Formula	Symmetry	Case	Method	Cell volume per atom [Å^3/atom]
PdCuAsO	P4/nmm, tetragonal	-0.75% equibiaxial strain in (001)	PBEsol	16.2
MgIr2Sn2	Pmmn, orthorhombic	-	r²SCAN	18.8